DFT results

the aqueous equilibrium [Cu(H2O)6]²⁺ + C2H8N2 ⇌ [Cu(C2H8N2)(H2O)3]²⁺ + 3 H2O, ligand, in any protonation state: ethylenediamine by PBE0-D3(BJ)/SMD//B3LYP-D4 with 12 explicit outer waters (remark: the same calculation in ωB97M-V/SMD missed its lab check; the method's mean absolute error on like measurements is 2.2 log units; a structure keeps a stray imaginary mode) → log10 of the complex formation constant at 25 °C 17.1
aqueous equilibrium [Al(C2O4)2(H2O)2]⁻ + C2O4²⁻ ⇌ [Al(C2O4)3]³⁻ + 2 H2O, ligand, in any protonation state: oxalate by LC-ωPBE-D3(BJ)/SMD//B3LYP-D4 with no outer waters (remark: the same calculation in ωB97M-V/SMD missed its lab check; the method's mean absolute error on like measurements is 8.8 log units) → log10 of the complex formation constant at 25 °C 15.7
the aqueous equilibrium [Sn(H2O)5]²⁺ + F⁻ ⇌ [SnF(H2O)3]⁺ + 2 H2O by PBE0-D3(BJ)/SMD//B3LYP-D4 with no outer waters (remark: the same calculation in ωB97M-V/SMD missed its lab check; the method's mean absolute error on like measurements is 8.8 log units) → log10 of the complex formation constant at 25 °C 22.3
[Co(H2O)6]³⁺(aq) + C2H8N2(aq) ⇌ [Co(C2H8N2)(H2O)4]³⁺(aq) + 2 H2O, ligand, in any protonation state: ethylenediamine by ωB97M-V/C-PCM//B3LYP-D4 with no outer waters (remark: the same calculation in ωB97M-V/SMD missed its lab check) → log10 of the complex formation constant at 25 °C 34.6
the aqueous equilibrium [In(H2O)6]³⁺ + C3H4N2 ⇌ [In(C3H4N2)(H2O)5]³⁺ + H2O, ligand, in any protonation state: pyrazole by DLPNO-CCSD(T)/CBS//B3LYP-D4 plus ωB97M-V/SMD solvation with no outer waters (remark: the same calculation in ωB97M-V/SMD missed its lab check; the method's mean absolute error on like measurements is 9.5 log units; a structure keeps a stray imaginary mode) → log10 of the complex formation constant at 25 °C 3.1
[GaF(H2O)5]²⁺ + F⁻ = [GaF2(H2O)4]⁺ + H2O in aqueous solution by r2SCAN-D4/SMD//B3LYP-D4 with 12 explicit outer waters (remark: the same calculation in ωB97M-V/SMD missed its lab check; the method's mean absolute error on like measurements is 1.9 log units) → log10 of the complex formation constant at 25 °C 1.6
[Ga(H2O)6]³⁺(aq) + C4H2O4²⁻(aq) ⇌ [Ga(C4H2O4)(H2O)4]⁺(aq) + 2 H2O, ligand, in any protonation state: maleate by DLPNO-CCSD(T)/CBS//B3LYP-D4 plus ωB97M-V/SMD solvation with no outer waters (remark: the same calculation in ωB97M-V/SMD missed its lab check; the method's mean absolute error on like measurements is 9.5 log units) → log10 of the complex formation constant at 25 °C 24.0
complexation equilibrium [Sn(H2O)5]²⁺ + C6H4O2²⁻ ⇌ [Sn(C6H4O2)(H2O)2] + 3 H2O in water, ligand, in any protonation state: catecholate by r2SCAN-D4/SMD//B3LYP-D4 with no outer waters (remark: the same calculation in ωB97M-V/SMD missed its lab check; the method's mean absolute error on like measurements is 8.8 log units) → log10 of the complex formation constant at 25 °C 38.5
the aqueous equilibrium [Mn(H2O)6]²⁺ + C4H4O6²⁻ ⇌ [Mn(C4H4O6)(H2O)3] + 3 H2O, ligand, in any protonation state: L-tartrate by PBE0-D3(BJ)/SMD//B3LYP-D4 with 12 explicit outer waters (remark: the same calculation in ωB97M-V/SMD missed its lab check; the method's mean absolute error on like measurements is 2.2 log units) → log10 of the complex formation constant at 25 °C 3.9
reaction [Ru(H2O)6]³⁺ + C2H3N4⁻ ⇌ [Ru(C2H4N4)(OH)(H2O)4]²⁺ + H2O in aqueous solution, ligand, in any protonation state: 3-amino-1,2,4-triazole by PBE0-D3(BJ)/SMD//B3LYP-D4 with 12 explicit outer waters (remark: the same calculation in ωB97M-V/SMD missed its lab check; the method's mean absolute error on like measurements is 2.2 log units) → log10 of the complex formation constant at 25 °C 19.0
reaction [Zn(H2O)6]²⁺ + C3H6NO3⁻ ⇌ [Zn(C3H6NO3)(H2O)4]⁺ + 2 H2O in aqueous solution, ligand, in any protonation state: L-serinate by r2SCAN-D4/SMD//B3LYP-D4 with 12 explicit outer waters (remark: the same calculation in ωB97M-V/SMD missed its lab check; the method's mean absolute error on like measurements is 1.9 log units) → log10 of the complex formation constant at 25 °C 7.9
aqueous-phase ligand exchange equilibrium [Co(H2O)6]³⁺ + C3H4N2 ⇄ [Co(C3H4N2)(H2O)5]³⁺ + H2O, ligand, in any protonation state: pyrazole by ωB97M-V/SMD//B3LYP-D4 with 12 explicit outer waters (remark: this method missed its lab check; the method's mean absolute error on like measurements is 1.8 log units) → log10 of the complex formation constant at 25 °C 6.6, standard Gibbs free energy of reaction at 25 °C -37.8 kJ mol⁻¹
the aqueous equilibrium [Ni(C2O4)(H2O)4] + C2O4²⁻ ⇌ [Ni(C2O4)2(H2O)2]²⁻ + 2 H2O, ligand, in any protonation state: oxalate by r2SCAN-D4/SMD//B3LYP-D4 with 12 explicit outer waters (remark: the same calculation in ωB97M-V/SMD missed its lab check; the method's mean absolute error on like measurements is 1.9 log units) → log10 of the complex formation constant at 25 °C 3.8
[Bi(NH3)4(H2O)4]³⁺(aq) + NH3(aq) ⇌ [Bi(NH3)5(H2O)2]³⁺(aq) + 2 H2O by r2SCAN-D4/SMD//B3LYP-D4 with no outer waters (remark: the same calculation in ωB97M-V/SMD missed its lab check; the method's mean absolute error on like measurements is 8.8 log units) → log10 of the complex formation constant at 25 °C 2.3
reaction [Al(H2O)6]³⁺ + CHO2⁻ ⇌ [Al(CHO2)(H2O)5]²⁺ + H2O in aqueous solution, ligand, in any protonation state: formate by PBE0-D3(BJ)/SMD//B3LYP-D4 with no outer waters (remark: the same calculation in ωB97M-V/SMD missed its lab check; the method's mean absolute error on like measurements is 8.8 log units) → log10 of the complex formation constant at 25 °C 11.6
displacement of 4 H2O from aqueous [Pb(H2O)6]²⁺ by C6H5O7³⁻ to form [Pb(C6H5O7)(H2O)2]⁻, ligand, in any protonation state: citrate by r2SCAN-D4/SMD//B3LYP-D4 with no outer waters (remark: the same calculation in ωB97M-V/SMD missed its lab check; the method's mean absolute error on like measurements is 8.8 log units) → log10 of the complex formation constant at 25 °C 20.5
the aqueous equilibrium [Al(H2O)6]³⁺ + C3H5O3⁻ ⇌ [Al(C3H5O3)(H2O)4]²⁺ + 2 H2O, ligand, in any protonation state: L-lactate by ωB97M-V/SMD//B3LYP-D4 with no outer waters (remark: this method missed its lab check; the method's mean absolute error on like measurements is 8.1 log units) → log10 of the complex formation constant at 25 °C 12.4, standard Gibbs free energy of reaction at 25 °C -71.0 kJ mol⁻¹
aqueous-phase ligand exchange equilibrium [Fe(H2O)6]³⁺ + C2H4N4 ⇄ [Fe(C2H5N4)(OH)(H2O)4]³⁺ + H2O, ligand, in any protonation state: 3-amino-1,2,4-triazole by r2SCAN-D4/SMD//B3LYP-D4 with no outer waters (remark: the same calculation in ωB97M-V/SMD missed its lab check; the method's mean absolute error on like measurements is 8.8 log units) → log10 of the complex formation constant at 25 °C 7.4
aqueous-phase ligand exchange equilibrium [Al(H2O)6]³⁺ + CH4N2O ⇄ [Al(CH4N2O)(H2O)5]³⁺ + H2O, ligand, in any protonation state: urea by PBE0-D3(BJ)/SMD//B3LYP-D4 with 12 explicit outer waters (remark: the same calculation in ωB97M-V/SMD missed its lab check; the method's mean absolute error on like measurements is 2.2 log units) → log10 of the complex formation constant at 25 °C 0.8
complexation equilibrium [Cu(H2O)6]²⁺ + CHO2⁻ ⇌ [Cu(CHO2)(H2O)5]⁺ + H2O in water, ligand, in any protonation state: formate by r2SCAN-D4/SMD//B3LYP-D4 with 12 explicit outer waters (remark: the same calculation in ωB97M-V/SMD missed its lab check; the method's mean absolute error on like measurements is 1.9 log units) → log10 of the complex formation constant at 25 °C 3.6
the aqueous equilibrium [Ga(H2O)6]³⁺ + C7H5O2⁻ ⇌ [Ga(C7H5O2)(H2O)5]²⁺ + H2O, ligand, in any protonation state: benzoate by ωB97M-V/SMD//B3LYP-D4 with 12 explicit outer waters (remark: this method missed its lab check; the method's mean absolute error on like measurements is 1.8 log units) → log10 of the complex formation constant at 25 °C 7.4, standard Gibbs free energy of reaction at 25 °C -42.3 kJ mol⁻¹
the aqueous equilibrium [TiF3(H2O)3] + F⁻ ⇌ [TiF4(H2O)2]⁻ + H2O by ωB97M-V/SMD//B3LYP-D4 with 12 explicit outer waters (remark: this method missed its lab check; the method's mean absolute error on like measurements is 1.8 log units) → log10 of the complex formation constant at 25 °C 3.3, standard Gibbs free energy of reaction at 25 °C -18.8 kJ mol⁻¹
[Fe(H2O)6]³⁺(aq) + C4H4O6²⁻(aq) ⇌ [Fe(C4H4O6)(H2O)4]⁺(aq) + 2 H2O, ligand, in any protonation state: L-tartrate by r2SCAN-D4/SMD//B3LYP-D4 with 12 explicit outer waters (remark: the same calculation in ωB97M-V/SMD missed its lab check; the method's mean absolute error on like measurements is 1.9 log units) → log10 of the complex formation constant at 25 °C 10.3
[Al(H2O)6]³⁺(aq) + C4H2O4²⁻(aq) ⇌ [Al(C4H2O4)(H2O)4]⁺(aq) + 2 H2O, ligand, in any protonation state: maleate by ωB97M-V/SMD//B3LYP-D4 with 12 explicit outer waters plus a DLPNO-CCSD(T) correction found without them (remark: the same calculation in ωB97M-V/SMD missed its lab check; the method's mean absolute error on like measurements is 2.3 log units) → log10 of the complex formation constant at 25 °C 8.3
complexation equilibrium [Ni(H2O)6]²⁺ + C6H4N3⁻ ⇌ [Ni(C6H4N3)(H2O)5]⁺ + H2O in water, ligand, in any protonation state: benzotriazole by PBE0-D3(BJ)/SMD//B3LYP-D4 with no outer waters (remark: the same calculation in ωB97M-V/SMD missed its lab check; the method's mean absolute error on like measurements is 8.8 log units) → log10 of the complex formation constant at 25 °C 9.0
the aqueous equilibrium [Co(H2O)6]³⁺ + Cl⁻ ⇌ [CoCl(H2O)5]²⁺ + H2O by ωB97M-V/SMD//B3LYP-D4 with 12 explicit outer waters (remark: this method missed its lab check; the method's mean absolute error on like measurements is 1.8 log units) → log10 of the complex formation constant at 25 °C 0.8, standard Gibbs free energy of reaction at 25 °C -4.6 kJ mol⁻¹
formation of [Cu(C6H5N3)(H2O)2]⁺ from [Cu(H2O)4]⁺ and C6H5N3 in water with loss of 2 H2O, ligand, in any protonation state: benzotriazole by ωB97M-V/SMD//B3LYP-D4 with 12 explicit outer waters (remark: this method missed its lab check; the method's mean absolute error on like measurements is 1.8 log units) → log10 of the complex formation constant at 25 °C 3.5, standard Gibbs free energy of reaction at 25 °C -19.8 kJ mol⁻¹
[MoF(H2O)5]²⁺ + F⁻ = [MoF2(H2O)4]⁺ + H2O in aqueous solution by ωB97M-V/SMD//B3LYP-D4 with 12 explicit outer waters (remark: this method missed its lab check; the method's mean absolute error on like measurements is 1.8 log units) → log10 of the complex formation constant at 25 °C 3.4, standard Gibbs free energy of reaction at 25 °C -19.2 kJ mol⁻¹
the aqueous equilibrium [In(H2O)6]³⁺ + C2H8N2 ⇌ [In(C2H8N2)(H2O)4]³⁺ + 2 H2O, ligand, in any protonation state: ethylenediamine by r2SCAN-D4/SMD//B3LYP-D4 with 12 explicit outer waters (remark: the same calculation in ωB97M-V/SMD missed its lab check; the method's mean absolute error on like measurements is 1.9 log units; a structure keeps a stray imaginary mode) → log10 of the complex formation constant at 25 °C 11.6
complexation equilibrium [Ga(NO3)(H2O)5]²⁺ + NO3⁻ ⇌ [Ga(NO3)2(H2O)4]⁺ + H2O in water, ligand, in any protonation state: nitrate by PBE0-D3(BJ)/SMD//B3LYP-D4 with 12 explicit outer waters (remark: the same calculation in ωB97M-V/SMD missed its lab check; the method's mean absolute error on like measurements is 2.2 log units) → log10 of the complex formation constant at 25 °C 0.6
formation of [Y(C5H7O2)(H2O)6]²⁺ and 2 H2O from [Y(H2O)8]³⁺ and C5H7O2⁻ in aqueous solution, ligand, in any protonation state: acetylacetonate by r2SCAN-D4/SMD//B3LYP-D4 with no outer waters (remark: the same calculation in ωB97M-V/SMD missed its lab check; the method's mean absolute error on like measurements is 8.8 log units) → log10 of the complex formation constant at 25 °C 14.9
reaction [In(H2O)6]³⁺ + C3H3N2⁻ ⇌ [In(C3H4N2)(OH)(H2O)4]²⁺ + H2O in aqueous solution, ligand, in any protonation state: pyrazole by ωB97M-V/C-PCM//B3LYP-D4 with no outer waters (remark: the same calculation in ωB97M-V/SMD missed its lab check) → log10 of the complex formation constant at 25 °C 33.1